DFT results

| Compound | Space group | Case | Functional | Remark | Result |
|---|---|---|---|---|---|
| tetragonal Nb$_2$TiCN$_2$(1 1 0) surface | I4/mmm, No. 139 | 4.3 Å film | rev-vdW-DF2 | doubtful | work function 3.43 eV |
| rhombohedral strontium hexafluorogermanate | R-3m, No. 166 | - | HSEsol | - | mean electron effective mass 0.54 electron masses |